Simulation summary

bare Ru(0001) versus methylated amorphous SiO2 (a model of SiOCH), with 2.8 Si-CH3 and 1.4 OH per nm², initial uptake of tricarbonyl(trimethylenemethane)ruthenium after the inhibitor iodoethane (100 Pa; a layer with a one-molecule gap in each cell wherever it stays), precursor at 10 Pa by transition-state theory on optB88-vdW//r²SCAN+rVV10 (no better than guessing on published processes) (remark: r2SCAN+rVV10 missed its lab check on sticking probabilities; first steps on ideal surfaces, not a film's selectivity; one patch of a glass that a learned potential made; the limits are for a further step that takes 1 s or no time; the slab may have a lower form; this approach missed its lab check on selectivity; uptake on Ru(0001) may be too high; uptake on SiOCH may be too low) -> lower limit of log10 of the uptake rate on Ru(0001) over that on SiOCH (250 °C) 7.5, lower limit of log10 of the uptake rate on Ru(0001) over that on SiOCH (350 °C) 7.0, upper limit of log10 of the uptake rate on Ru(0001) over that on SiOCH (250 °C) 9.1, upper limit of log10 of the uptake rate on Ru(0001) over that on SiOCH (350 °C) 10.5